compound & space group & system & functional & Seebeck coefficient at 600 K and an electron concentration of 10²⁰ cm⁻³ (AMSET) [uV/K] & peak n-type thermoelectric power factor S²σ at 600 K from AMSET [μW/(cm K²)] & ZT at optimal n-type doping (T = 600 K, assumed κ_L) \\
\hline
LuCuTe2 & P3m1 & temperature: 600, bands: hse06, carriers: electrons, doping: 20 & AMSET without the carriers' screening of phonons (r2SCAN's bands fitted to HSE06's, with spin-orbit coupling) & -312 & 54.1 & 1.61 \\